PET-OMat-S (machine-learned potential) gives L21 GdCu$_2$In (remark: without LO-TO splitting) a highest-frequency Γ mode without LO–TO splitting of 153 cm-1.

r²SCAN+D3(BJ) gives LaOH in R$\bar{3}$m (in the unit cell of AcOH) (remark: without LO-TO splitting) a highest-frequency Γ mode without LO–TO splitting of 785 cm-1.

DFT (PBEsol) predicts that SrCo$_2$P$_2$ in P3$_2$21 (remark: without LO-TO splitting) has a highest-frequency Γ mode without LO–TO splitting of 455 cm-1.

PET-MAD-S 1.6+D3(BJ) (machine-learned potential) predicts that ordered Mg$_{0.4}$Cd$_{0.4}$Hg$_{0.2}$Se$_{0.2}$Te$_{0.8}$ in Cm (remark: without LO-TO splitting) has a highest-frequency Γ mode without LO–TO splitting of 287 cm-1.

hybrid DFT (HSE06) predicts that ordered In$_{0.6}$Al$_{0.4}$N in I$\bar{4}$m2 (remark: without LO-TO splitting) has a highest-frequency Γ mode without LO–TO splitting of 720 cm-1.

DFT (PBEsol) predicts that ordered Cs$_{0.5}$K$_{0.5}$HI$_2$ in I422 (remark: doubtful: two programs disagree under PBEsol; without LO-TO splitting) has a highest-frequency Γ mode without LO–TO splitting of 899 cm-1.

DFT (PBEsol) gives Cu$_2$GeSe$_2$Te in Imm2 (remark: without LO-TO splitting) a highest-frequency Γ mode without LO–TO splitting of 258 cm-1.

DFT (PBEsol) gives TlAlMo$_2$O$_8$ in P$\bar{3}$m1 (remark: without LO-TO splitting) a highest-frequency Γ mode without LO–TO splitting of 995 cm-1.